{"compound": "reaction Ni(Me-amd)2(g) + 2 SiH(CH3)3(g) → Ni(s) + 2 [CH3][N]1[SiH]2[N]([CH3])[C]12[CH3](g) + 3 C2H6(g)", "system": "Me-amd: N,N'-dimethylacetamidinate", "method": "CCSD(T) with measured sublimation enthalpies", "enthalpy of reaction at 298 K [eV]": 1.89}